First-principles data

clean β-Si₃N₄(0001) slab, surface N atom (bonded to N and 2 Si; 0.9 Å below the adsorbate-free surface's top heavy atom) beside adsorbed atomic O, at a coverage of 0.67/nm² by r2SCAN+rVV10 (remark: the surface is metastable, as it has a lower form; a bond of the surface opens) → N–N bond length 1.41 angstrom, minimum N–Si bond length 1.65 angstrom, length of the longest nitrogen–silicon bond 1.77 angstrom